HfNAt (Pmmn), two-dimensional (2D) nanosheet, N = 2 layers / r2SCAN+D3(BJ) / directionally averaged hole effective mass (harmonic mean) 0.229 m_e
Li3AcAsP (C2/m) / r2SCAN / directionally averaged hole effective mass (harmonic mean) 0.400 m_e / modulus of rigidity (Hill average) 40.63 GPa / aggregate Young's modulus Y (VRH) 97.08 GPa / mixing enthalpy with respect to P-3m1 Li3AcP2 and P-3m1 Li3AcAs2 2.190 meV per atom / Poisson's ratio νH in the Hill approximation 0.195 / aggregate compressional wave velocity VP 4.658 km/s
Li2TiF6 (P-31m) / HSE06 (remark: doubtful) / directionally averaged hole effective mass (harmonic mean) 2.221 m_e
Nb3TeI7 (P3m1) / rVV10 (remark: doubtful) / directionally averaged hole effective mass (harmonic mean) 2.777 m_e
CsRbH2Cl4 (I422) / PBEsol (remark: doubtful) / directionally averaged hole effective mass (harmonic mean) 1.366 m_e
Cs2SnPbSe6 (P1) / HSEsol (remark: doubtful) / directionally averaged hole effective mass (harmonic mean) 1.707 m_e
BaPbZr2O6 (Imm2) / TASK / directionally averaged hole effective mass (harmonic mean) 1.328 m_e
K2Na2OBr2 (I4/mmm) / LDA (remark: doubtful) / directionally averaged hole effective mass (harmonic mean) 1.194 m_e
MgGe2O5 (C2/c) / r2SCAN (remark: doubtful) / directionally averaged hole effective mass (harmonic mean) 2.984 m_e
Na2ThAs2 (P-3m1) / PBEsol (remark: doubtful) / directionally averaged hole effective mass (harmonic mean) 0.934 m_e
In6AlGaPtO8 (F-43m) / r2SCAN (remark: doubtful) / directionally averaged hole effective mass (harmonic mean) 1.818 m_e
CaPb2Br6 (C2/m), two-dimensional (2D) nanosheet, N = 2 layers / MS1 / directionally averaged hole effective mass (harmonic mean) 2.969 m_e
Cu2HfSeS2 (P21/m) / PBEsol / directionally averaged hole effective mass (harmonic mean) 0.425 m_e / median photon energy of the optical transitions 3.383 eV / mixing enthalpy with respect to P21/m Cu2HfS3 and P21/m Cu2HfSe3 9.538 meV per atom
W2SO5 (P4mm) / revTPSS (remark: doubtful) / directionally averaged hole effective mass (harmonic mean) 1.318 m_e
BaSrSnO4 (Cmc21) / PBEsol / directionally averaged hole effective mass (harmonic mean) 2.024 m_e / mixing enthalpy with respect to Cmce Sr2SnO4 and Cmce Ba2SnO4 14.17 meV per atom
ZnGePAs (Cc) / r2SCAN+D3(BJ) / directionally averaged hole effective mass (harmonic mean) 0.180 m_e